According to DFT-r2SCAN, 4H-SiC with an a-Dy0.7Ga0.3O1.5 overlayer (remark: a learned potential made the glass) has a gate insulator density ρ_ins of 7.317 g/cm³ and a high-frequency dielectric constant of the insulator of 3.644.